According to DFT (r2SCAN), an O atom (bonded to 1 Ga and 2 Zn; 3.92 Å from the defect) at an O vacancy (charge +2; the missing O was bonded to 2 Ga and 1 Zn; nearest metals Zn at 2.2 Å, Ga at 2.3 Å, Ga at 2.3 Å, Ga at 3.0 Å and Ga at 3.2 Å) in amorphous In-Ga-Zn-O (In:Ga:Zn = 1:2:1) (remark: such values missed their lab check; a learned potential made the glass) has a ¹⁷O quadrupole coupling C_Q (eQV_zz/h) of 4.96 MHz and a η (EFG) of 0.08.
According to DFT (r2SCAN), an O atom (bonded to 2 In and 2 Zn; 2.39 Å from the defect) at an O vacancy holding one H (charge -1; as H on metal; the missing O was bonded to 1 In and 3 Zn; nearest metals Ga at 1.5 Å, In at 1.8 Å, Zn at 2.5 Å, Zn at 2.6 Å and Zn at 3.3 Å) in amorphous In-Ga-Zn oxide (In:Ga:Zn = 1:1:4) (remark: such values missed their lab check; a learned potential made the glass; metals trap two of the electrons, and in HSE06 such forms are almost never as stable as charge +1) has a ¹⁷O quadrupole coupling C_Q (eQV_zz/h) of -3.67 MHz and a η (EFG) of 0.51.
According to DFT (r2SCAN), an O atom (bonded to 1 Ga and 3 Zn at 1.93 to 2.13 Å) in glassy InGaZnO₄ (defect-free, quenched sample 4) (remark: such values missed their lab check; a learned potential made the glass) has a ¹⁷O quadrupole coupling C_Q (eQV_zz/h) of -1.62 MHz and a η (EFG) of 0.26.
According to DFT (r2SCAN), an O atom (bonded to 1 In and 2 Zn; to 1 In and 3 Zn without the defect; 3.18 Å from the defect) at an O vacancy (charge +2; the missing O was bonded to 1 In and 3 Zn; nearest metals Zn at 1.9 Å, In at 2.6 Å, Zn at 2.7 Å, Zn at 2.7 Å and Zn at 3.1 Å) in amorphous In-Zn oxide (In:Zn = 1:3) (remark: such values missed their lab check; a learned potential made the glass) has a ¹⁷O quadrupole coupling C_Q (eQV_zz/h) of -4.76 MHz and a η (EFG) of 0.49.
At the DFT (r2SCAN) level, an O atom (bonded to 3 In at 2.05 to 2.09 Å) (the lower in coupling of 2 such) in glassy In₂O₃ (defect-free, quenched sample 2) (remark: such values missed their lab check; a learned potential made the glass) shows a ¹⁷O quadrupole coupling C_Q (eQV_zz/h) of 5.28 MHz and a η (EFG) of 0.54.
At the DFT (r2SCAN) level, an O atom (bonded to 1 In, 2 Ga and 1 Zn; 3.99 Å from the defect) at interstitial H (charge +1; as a hydroxyl; nearest metals Zn at 2.4 Å, In at 2.5 Å, In at 2.8 Å, Ga at 2.9 Å and Zn at 2.9 Å) in amorphous In-Ga-Zn-O (In:Ga:Zn = 1:3:2) (remark: such values missed their lab check; a learned potential made the glass) shows a ¹⁷O quadrupole coupling C_Q (eQV_zz/h) of -2.19 MHz and a η (EFG) of 0.58.
At the LAK on r2SCAN geometries level, an O atom (bonded to 3 In and 1 Zn; 3.03 Å from the defect) at an O vacancy holding one H (charge -1; as H on metal; the missing O was bonded to 2 In and 2 Ga; nearest metals In at 1.5 Å, Zn at 1.7 Å, In at 2.3 Å, Ga at 2.8 Å and Ga at 3.7 Å) in amorphous In-Ga-Zn-O (In:Ga:Zn = 4:2:3) (remark: such values missed their lab check; a learned potential made the glass; metals trap two of the electrons, and in HSE06 such forms are almost never as stable as charge +1; the sign means little, as η is near 1) shows a ¹⁷O quadrupole coupling C_Q (eQV_zz/h) of 1.64 MHz.
According to HSE06 on r2SCAN geometries, an O atom (bonded to 1 In and 3 Ga; 2.81 Å from the defect) at interstitial H (charge -1; as H on metal; nearest metals Ga at 1.5 Å, In at 1.9 Å, In at 3.1 Å, Ga at 3.2 Å and Ga at 3.2 Å) in amorphous oxide of In and Ga in the atomic ratio 1:1 (remark: such values missed their lab check; a learned potential made the glass; usually not the lowest form at this charge) has a ¹⁷O quadrupole coupling C_Q (eQV_zz/h) of -2.77 MHz.
According to HSE06 on r2SCAN geometries, an O atom (bonded to 2 In and 1 Ga; 3.65 Å from the defect) at interstitial H (charge -1; as a hydroxyl; nearest metals In at 2.6 Å, In at 2.8 Å, In at 2.8 Å, In at 2.9 Å and Ga at 3.0 Å) in amorphous In-Ga oxide (In:Ga = 3:1) (remark: such values missed their lab check; a learned potential made the glass; the structure isn't a minimum in HSE06; it may ionize in a larger cell; metals trap two of the electrons, and in HSE06 such forms are almost never as stable as charge +1; includes a lasting rearrangement of the glass) has a ¹⁷O quadrupole coupling C_Q (eQV_zz/h) of 4.24 MHz.
According to LAK on r2SCAN geometries, an O atom (bonded to 3 Zn; to 4 Zn without the defect; 1.61 Å from the defect) at interstitial H (charge -1; as a hydroxyl; nearest metals Zn at 2.3 Å, Zn at 2.3 Å, Zn at 2.6 Å, Zn at 2.7 Å and Zn at 2.9 Å) in amorphous oxide of In and Zn in the atomic ratio 1:5 (remark: such values missed their lab check; a learned potential made the glass; it may ionize in a larger cell; metals trap two of the electrons, and in HSE06 such forms are almost never as stable as charge +1; the sign means little, as η is near 1) has a ¹⁷O quadrupole coupling C_Q (eQV_zz/h) of 3.23 MHz.
At the LAK on r2SCAN geometries level, an O atom (bonded to 2 Ga and 1 Zn; 3.75 Å from the defect) at an O vacancy holding one H (charge -1; as H on metal; the missing O was bonded to 2 Ga and 1 Zn; nearest metals Ga at 1.6 Å, Zn at 2.0 Å, In at 3.0 Å, Zn at 3.2 Å and Zn at 3.4 Å) in amorphous In-Ga-Zn oxide (In:Ga:Zn = 1:1:2) (remark: such values missed their lab check; a learned potential made the glass; it may ionize in a larger cell; metals trap two of the electrons, and in HSE06 such forms are almost never as stable as charge +1; includes a lasting rearrangement of the glass; the sign means little, as η is near 1) shows a ¹⁷O quadrupole coupling C_Q (eQV_zz/h) of 4.89 MHz.
At the DFT (r2SCAN) level, an O atom (bonded to 1 In, 1 Ga and 1 Zn; to 1 In, 1 Ga and 2 Zn without the defect; 2.65 Å from the defect) at an O vacancy holding two H (charge 0; as two H on metals; the missing O was bonded to 1 In, 1 Ga and 1 Zn; nearest metals Zn at 1.5 Å, Ga at 2.0 Å, In at 2.2 Å, Ga at 2.8 Å and Zn at 3.7 Å) in amorphous In-Ga-Zn-O (In:Ga:Zn = 2:1:1) (remark: such values missed their lab check; a learned potential made the glass) shows a ¹⁷O quadrupole coupling C_Q (eQV_zz/h) of 4.12 MHz and a η (EFG) of 0.18.
At the LAK on r2SCAN geometries level, an O atom (bonded to 1 In and 3 Zn; 3.14 Å from the defect) at interstitial H (charge +1; as a hydroxyl; nearest metals Zn at 2.3 Å, Zn at 2.5 Å, In at 2.6 Å, Zn at 2.9 Å and In at 2.9 Å) in amorphous oxide of In and Zn in the atomic ratio 1:1 (remark: such values missed their lab check; a learned potential made the glass) shows a ¹⁷O quadrupole coupling C_Q (eQV_zz/h) of -1.90 MHz.
According to HSE06 on r2SCAN geometries, an O atom (bonded to 3 Ga at 1.81 to 2.23 Å) in glassy Ga₂O₃ (defect-free, quenched sample 3) (remark: such values missed their lab check; a learned potential made the glass) has a ¹⁷O quadrupole coupling C_Q (eQV_zz/h) of 4.34 MHz.
At the DFT (r2SCAN) level, an O atom (bonded to 1 In and 3 Zn; 3.52 Å from the defect) at interstitial H (charge -1; as H on metal; nearest metals In at 1.9 Å, In at 1.9 Å, In at 3.1 Å, Zn at 3.1 Å and Zn at 3.2 Å) in amorphous oxide of In and Zn in the atomic ratio 1:2 (remark: such values missed their lab check; a learned potential made the glass; usually not the lowest form at this charge) shows a ¹⁷O quadrupole coupling C_Q (eQV_zz/h) of -1.49 MHz and a η (EFG) of 0.52.
At the DFT (r2SCAN) level, an O atom (bonded to 1 In, 1 Ga and 2 Zn; 2.89 Å from the defect) at an O vacancy (charge 0; the missing O was bonded to 1 In, 1 Ga and 2 Zn; nearest metals Ga at 1.5 Å, In at 2.0 Å, Zn at 2.1 Å, Zn at 2.8 Å and Zn at 2.9 Å) in amorphous In-Ga-Zn oxide (In:Ga:Zn = 5:1:6) (remark: such values missed their lab check; a learned potential made the glass) shows a ¹⁷O quadrupole coupling C_Q (eQV_zz/h) of 4.17 MHz and a η (EFG) of 0.81.